PBEsol gives the (101̄0) Co7 Ni2 surface (space group P3̄1m, no. 162) (11.0 Å thin film) a work function φ of 4.60 eV.
r²SCAN predicts that Li on the Ag site (Li_Ag) (next to 8 Ag and 4 Au) in Ag3 Au2 (space group I4/mmm, no. 139) (substitution level 1/15) has a D(E) averaged from about 0.4 eV below to about 0.4 eV above EF of 0.238 states/eV per atom.
HSE06 gives N1 Ti1 a D(E) averaged from about 0.4 eV below to about 0.4 eV above EF of 0.318 states/eV per atom.
PBEsol predicts that Ir2 La1 Mg4 (space group P4₂/mnm, no. 136) has a mean atomic volume of 20.1 Å3/atom.
GFN1-xTB (tight binding) gives a neutral missing Ge atom (v_Ge) (site 1 of 4) in ordered Ge₀.₆₂₅Si₀.₃₇₅ (space group Amm2, no. 38) (supercell size: 48 atoms) a theoretical electronic gap between occupied and empty levels of 0.000 eV.
r²SCAN+rVV10 gives Ru on the Fe site (Ru_Fe) in Fe2 Si3 (space group P3̄m1, no. 164) (substitution level 1/18) a ΔE_sub of -0.24 eV.
r²SCAN+rVV10 gives neutral antisite Cu on the In sublattice (Cu_In) (next to 6 Co) in Co1 Cu1 In2 (space group P6/mmm, no. 191) (supercell size: 36 atoms) (remark: doubtful) a total magnetic moment per cell of 13.59 μB.
SCAN+rVV10 predicts that Ba1 Mn1 O4 Sr1 (space group I4mm, no. 107) has a largest atomic spin magnetic moment of 2.645 μB.